First-principles data

crystal; space group; case; theory; remark; result
gas-phase reaction HfCl3(NHtBu) → HfCl3(NH2) + Me2C=CH2; -; -; transition-state theory on r²SCAN-D4//PBE0-D3(BJ); not checked against measurements; "log10 of the high-pressure rate constant in s⁻¹ (200 °C) -12.8; log10 of the high-pressure rate constant in s⁻¹ (300 °C) -8.1; log10 of the high-pressure rate constant in s⁻¹ (400 °C) -4.7"
AlNi; Pm-3m, No. 221; isolated 1.29 nm thick (100) slab, 9-atomic-layer slab, Al termination on both surfaces, ordered Cl overlayer adsorbed on the upper one at a coverage of 6.1 atoms/nm², 300 K, current ∥ [011]; PBEsol on rescaled r²SCAN geometries; not checked against measurements; "ballistic conductance per width 15.1 G₀/nm; ballistic conductance per cross-sectional area 0.907 ×10¹⁵ S/m²; ratio to the bulk's ballistic conductance per area 0.880; ratio to the bulk's conductivity (at the same constant relaxation time) 0.760; ratio to the clean film's ballistic conductance (along the same crystal direction) 0.935"
C-doped Ge (Fd-3m, 3.12 at.% substitutional C, 1.4×10²¹ cm⁻³); -; non-SOC calculation, ordered array of neutral impurities, host at its undoped r2SCAN lattice constants, conduction band edge defined at L; HSE06 on r²SCAN geometries; not checked against measurements; "energy of the conduction valley at Γ relative to the band edge (undoped host) -0.047 eV; change on doping in the energy of the conduction valley at Γ relative to the band edge -0.374 eV; energy of the conduction valley at 0.81 of the way from Γ to X relative to the band edge (undoped host) 0.323 eV; change on doping in the energy of the conduction valley at 0.81 of the way from Γ to X relative to the band edge 0.118 eV"
amorphous In-Ga-Zn-O (In:Ga:Zn = 1:1:4); -; 48 Zn atoms, defect-free quenched configuration #3; LAK on r²SCAN geometries; "such values missed their lab check; a learned potential made the glass"; "mean size of the quadrupole coupling C_Q of ⁶⁷Zn (over all) 18.6 MHz; mean size of the quadrupole coupling C_Q of ⁶⁷Zn (over the 40 bonded to 4 O) 18.8 MHz; mean size of the quadrupole coupling C_Q of ⁶⁷Zn (over the 7 bonded to 5 O) 17.8 MHz"
ordered Hf0.5Zr0.5O2; Pc, No. 7; H_i-F_O pair, polar orthorhombic phase, Hf and Zr in alternate (001) planes, charge -2, on the O site with 2 Zr at 2.04 to 2.16 Å and 1 Hf at 2.13 Å, atom: F with 1 Hf at 2.18 Å, 2 Zr at 2.24 to 2.33 Å and 5 O at 2.52 to 2.72 Å, part of the defect; PBEsol ΔSCF on r²SCAN geometries; such values missed their lab check, which had only other elements; core-level F 1s binding-energy shift (relative to F on O's site at charge +1) -0.76 eV
hydrogenated amorphous silicon carbide (SiC:H) with 42% H (modelled as Si40C44H60); -; reaction Si-CH3 + NH3 → Si-NH2 + CH4 of one molecule with one Si-CH3 bond, at one 1.89 Å bond picked as typical, with the attacked Si bonded to 4 C, and the leaving C to 3 H and 1 Si at angles of 104°, 109° and 122° to the bond, in the product; r²SCAN+rVV10; the glass is a bond-switching model; "Bader charge of the attacked Si 2.89 e; Bader charge of the molecule's N -1.62 e"
amorphous In-Ga-Zn-O (In:Ga:Zn = 1:3:6); -; O atom (neighbours Ga at 1.83 Å (which has 4 O), Zn at 1.89 Å (4 O), Zn at 1.95 Å (4 O)), non-defective cell, melt-quench realization 2, spectrum broadened by 1 eV, photon energies calibrated using the experimental ZnO peak; LAK with a full core hole on r²SCAN geometries; "not checked against measurements; a learned potential made the glass"; "peak cross-section of the O K-edge absorption (1st of 3 peaks) 0.89 Mb; peak cross-section of the O K-edge absorption (2nd of 3 peaks) 0.98 Mb; peak cross-section of the O K-edge absorption (3rd of 3 peaks) 0.45 Mb"
amorphous InGaZnO4 bearing 6.9 OH groups per square nanometer; -; "O atom (in CO2; bonded to C, and to In of the surface) of reacted CO2 (turned into CHO3 (with OH from the slab, on In and Zn)), areal coverage of 0.86 per square nanometer"; HSE06 ΔSCF on r²SCAN+rVV10 geometries; "not checked against measurements; one small patch, and a learned potential made the glass; the surface is metastable, as it has a lower form; other products may be lower"; core-level O 1s binding-energy shift (relative to O bonded to C in gaseous CO2) -4.36 eV
first transition state in the aqueous oxidation of the Si-C bond of Si(OH)3-CH3 (a cluster model of a low-k organosilicate) by H2SO5; -; "3 further explicit waters, etchant at 1 mol/L, its parts already together, multistep oxidation; at this point: Si-O forms and 2 H transfers"; ωB97M-V/SMD//B3LYP-D4; -; "Si-C Wiberg bond order (bond to the leaving group) 0.81; intrinsic atomic orbital charge on the central Si 1.78 e; intrinsic atomic orbital charge on the leaving C -0.92 e; Si-O Wiberg bond order (forming bond) 0.32"
an adatom of F on free-standing monolayer GaSe; -; -; r²SCAN+rVV10; "the same atoms are lower as another defect; not checked against measurements"; binding energy of the free neutral atom to the sheet (positive if bound) 2.37 eV
A15 Nb3Si; Pm-3n, No. 223; cell and coordinates from the r²SCAN meta-GGA; r²SCAN + spin-orbit coupling + Boltzmann transport with a constant mean free path; "not checked against measurements; the lattice has imaginary phonons at 295 K in one or more functionals"; "transverse orbital magnetoresistance Δρ/ρ (averaged over three axes, with field times mean free path at 100 T nm) 2.1 %; transverse orbital magnetoresistance Δρ/ρ (averaged over three axes, with field times mean free path at 1000 T nm) 48 %; longitudinal orbital magnetoresistance Δρ/ρ (averaged over three axes, with field times mean free path at 100 T nm) 0.92 %; longitudinal orbital magnetoresistance Δρ/ρ (averaged over three axes, with field times mean free path at 1000 T nm) 16 %"
clean Si(001)-(2×1) apart from the reaction site; -; "reaction AsH2* → AsH* + H* (decomposition of an adsorbed fragment; the group's H moves to a surface Si atom that is bonded to its site, and its As atom bonds to a surface Si atom that is bonded to its site) at neighbouring atoms of two dimers in one row (Si-AsH2 and Si-H), 2.36 nm² slab cell"; r²SCAN+rVV10; the reference surface isn't in its lowest form; zero-point correction to the activation barrier -0.05 eV